{"compound": "BaAuSbTe3", "space_group": "#11", "system": "As on the Te site (next to 1 Au and 2 Sb), 1 in 12", "method": "PET-MAD-S 1.6 (machine-learned potential)", "substitution energy [eV]": 0.69}
{"compound": "SrZnBiH(11-20) surface", "space_group": "#156", "system": "13.5 Å film", "method": "r2SCAN", "electron affinity χ [eV]": 2.86}
{"compound": "Ag2Cr3TaS8", "space_group": "#10", "system": "neutral H at an interstitial site, 28-atom cell", "method": "BLYP", "remark": "not the ground state", "computed electronic gap between occupied and empty levels [eV]": 0.115}
{"compound": "thortveitite-type Sc2Ge2O7", "space_group": "C2/m", "system": "Te substituting for Ge, 1 in 6", "method": "HSE06", "computed largest gap near EF [eV]": 4.641, "computed electronic gap between occupied and empty levels [eV]": 4.641}
{"compound": "PbZrO3", "space_group": "#74", "system": "neutral O interstitial, 30-atom cell", "method": "SOGGA", "net magnetic moment of the simulation cell (spin only) [μB]": 2, "largest local spin magnetic moment μ_spin [μB]": 0.915}
{"compound": "Mn6Co5Ga", "space_group": "#65", "method": "PBEsol", "incompressibility [GPa]": 206}
{"compound": "MnGaGe", "space_group": "#129", "system": "Co on the Ge site, 1 in 8", "method": "TASK", "electronic density of states near the Fermi level (within about 0.4 eV) [states/eV per atom]": 0.392, "electron spin polarization in an energy window around EF [%]": -25.92, "net magnetic moment of the simulation cell (spin only) [μB]": 26.74, "largest local spin magnetic moment μ_spin [μB]": 3.401}
{"compound": "Ti2NiAs", "space_group": "P-1", "method": "HSE06", "electronic density of states near the Fermi level (within about 0.4 eV) [states/eV per atom]": 0.507}
{"compound": "TaPt2Pd", "space_group": "#59", "system": "Zr on the Ta site, 1 in 8", "method": "HSE06", "electronic density of states near the Fermi level (within about 0.4 eV) [states/eV per atom]": 0.345}
{"compound": "ScRhAu2", "space_group": "#123", "system": "Hf on the Sc site, 1 in 8", "method": "PBEsol", "electronic density of states near the Fermi level (within about 0.4 eV) [states/eV per atom]": 0.236}
{"compound": "CdIn2SiAs4", "space_group": "#121", "method": "HSE06", "a [Å]": 6.007, "c-axis lattice parameter [Å]": 11.58, "mass density [g/cc]": 5.322, "mean nearest-neighbor separation [Å]": 2.470, "mean interatomic distance between indium and its 4 nearest neighbouring atoms [Å]": 2.633}
{"compound": "CaS2O6", "space_group": "#146", "system": "nanosheet, 1 layer", "method": "LDA", "enthalpy of formation [eV/atom]": -1.95}
{"compound": "V3B4(010) surface", "space_group": "#71", "system": "4.5 Å film", "method": "PBEsol", "electronic density of states near the Fermi level (within about 0.2 eV) [states/eV per atom]": 0.883}
{"compound": "Rh6Zn5B", "space_group": "Immm", "method": "PBEsol", "mean atomic volume [A^3/atom]": 12.6}
{"compound": "hexagonal close-packed Ba(0001) surface", "system": "10.7 Å film", "method": "r2SCAN", "z_max − z_min of the slab's atomic positions [Å]": 7.217}
{"compound": "TiSnS4", "space_group": "#156", "system": "neutral S interstitial, 36-atom cell", "method": "r2SCAN+D3(BJ)", "largest displacement of a host atom [Å]": 1.076}
{"compound": "Rh2In5(100) surface", "space_group": "#12", "system": "13.2 Å film", "method": "PBEsol", "electronic density of states near the Fermi level (within about 0.2 eV) [states/eV per atom]": 0.442}
{"compound": "1T-PtS2", "space_group": "P-3m1", "system": "V substituting for Pt, 25% V", "method": "GAM", "remark": "doubtful: the moment doesn't fit the electron count, so bands are partly filled on this k-mesh", "net magnetic moment of the simulation cell (spin only) [μB]": 1.19, "largest local spin magnetic moment μ_spin [μB]": 1.606}
{"compound": "InPbClI2", "space_group": "#63", "system": "nanosheet, 1 layer", "method": "SOGGA", "ionization potential [eV]": 5.41}
{"compound": "SrMnIrP2(100) surface", "space_group": "#119", "system": "5.9 Å film", "method": "PBEsol+DMFT", "computed band-gap energy [eV]": 0.00}
{"compound": "IrNi5Zn4(110) surface", "space_group": "#123", "system": "7.4 Å film", "method": "r2SCAN", "mean nearest-neighbor separation [Å]": 2.459, "z_max − z_min of the slab's atomic positions [Å]": 5.821, "shortest interatomic distance d_min [Å]": 2.409}
{"compound": "TiNiSi", "space_group": "#189", "system": "neutral Ti vacancy, 27-atom cell", "method": "HSE06", "electronic density of states near the Fermi level (within about 0.4 eV) [states/eV per atom]": 0.420}
{"compound": "Mo3VSe7Te", "space_group": "#156", "system": "S on the Se site (site 4 of 7), 1 in 21", "method": "LDA", "electronic density of states near the Fermi level (within about 0.4 eV) [states/eV per atom]": 0.251, "electron spin polarization in an energy window around EF [%]": -12.41, "net magnetic moment of the simulation cell (spin only) [μB]": 2.333, "largest local spin magnetic moment μ_spin [μB]": 0.946}
{"compound": "W5Mo(110) surface", "space_group": "#12", "system": "6.0 Å film", "method": "r2SCAN", "surface energy per unit area [J m⁻²]": 4.05}
{"compound": "Mg14NbCu", "space_group": "#187", "system": "neutral Mg vacancy (next to 2 Cu and 10 Mg), 48-atom cell, from the pure elements", "method": "rev-vdW-DF2", "remark": "doubtful: it includes the strain energy of another functional's geometry", "defect formation enthalpy ΔHf [eV]": 0.57}
{"compound": "MnCo4Ni8", "space_group": "#12", "method": "MEAM (force field)", "remark": "without LO-TO splitting", "top zone-centre optical mode [cm^-1]": 309}
{"compound": "Cu10Sn5Te14I", "space_group": "#1", "method": "PBEsol", "remark": "doubtful: the average over energy may be far from the value at the Fermi level itself, and can even change the other way", "electronic density of states near the Fermi level (within about 0.4 eV) [states/eV per atom]": 0.292}
{"compound": "LiVTiSe4", "space_group": "#8", "method": "HSE06", "electronic density of states near the Fermi level (within about 0.2 eV) [states/eV per atom]": 0.057, "electron spin polarization in an energy window around EF [%]": 53.66, "largest local spin magnetic moment μ_spin [μB]": 1.818}
{"compound": "rhombohedral Al4C3", "system": "F on the C site (6-fold site), 1 in 21", "method": "PBEsol", "substitution energy [eV]": -1.13}
{"compound": "w-BN", "system": "Cl on the N site, 1 in 36", "method": "r2SCAN", "substitution energy [eV]": 13.66}
{"compound": "Hf3Ti2In3", "space_group": "P63/mcm", "method": "PBEsol", "enthalpy of formation [eV/atom]": -0.19}
{"compound": "InSnGaTe3", "space_group": "Fmm2", "method": "PBEsol", "electronic density of states near the Fermi level (within about 0.4 eV) [states/eV per atom]": 0.422}